DFT results

When ZnGeSi2P4 [I-4] is calculated with GGA-PBEsol, the theoretical band gap is 0.00 eV. We ran HSE06@PBE on In2GaAlS6 [R3] and found that its theoretical band gap is 1.61 eV. When VSTe [P-3m1] is calculated with PBE+D3(BJ), the volume is 20.2 Å³ per atom. When PdMn [P-3m1] is calculated with GGA-PBEsol (remark: doubtful), the density is 10.74 g/cm³, the mean distance to the nearest neighbour is 2.458 Å, the lattice constant a is 2.628 Å, the lattice constant c is 8.349 Å and the mean distance from the Mn site to its 12 nearest neighbours is 2.543 Å. We ran r²SCAN on ZrTaGe2 [Immm] (remark: doubtful: it includes the strain energy of another functional's geometry) and found that its formation energy is -0.35 eV per atom. We ran HSEsol on B4N3As [P-6m2] (in the unit cell of B4N3P) and found that its theoretical smallest direct gap is 0.659 eV. When NbRu [P4/mmm] (-2.4% uniaxial strain along [110]) is calculated with GGA-PBEsol (remark: doubtful), the energy relative to the unstrained cell is 4.897 meV/atom. We ran r²SCAN on PtPdGeSi [Pmc21] (+0.8% strain applied along the [001] axis) and found that its density of states within about 0.2 eV of the Fermi level is 0.233 states/eV per atom, its energy relative to the unstrained cell is 0.544 meV/atom and its uniaxial stress, positive in tension is 1.398 GPa. When RbAuSe [Cmcm] ((001)-plane biaxial strain: +1.5%) is calculated with LDA, the energy relative to the unstrained cell is 1.788 meV/atom and the mean in-plane stress, positive in tension is 0.639 GPa. We ran LDA on Ga3As2Sb [P3m1] and found that its volume is 24.1 Å³ per atom. We ran RPBE on Cu6GaBi [P-6m2] ((0001)-plane biaxial strain: +0.5%) and found that its theoretical band gap is 0.00 eV. We ran PET-MAD-S 1.6 (machine-learned potential) on CuGaAsF [I212121] and found that its formation energy is -0.79 eV per atom. When CdScInO4 [R3m] (+3% axial strain along [0001] at fixed cross-section) is calculated with r²SCAN, the mean electron effective mass is 0.26 electron masses. When half-Heusler MgAuSn is calculated with GGA-PBE, the theoretical band gap is 0.00 eV. We ran revTPSS on WTeMoO9 [P2/m] (remark: doubtful: the gap is so narrow that the bands may be inverted) and found that its mean electron effective mass is 0.21 electron masses. We ran r²SCAN on Pb2BiTaO6 [P4/mmm] (3 GPa) and found that its volume is 14.9 Å³ per atom.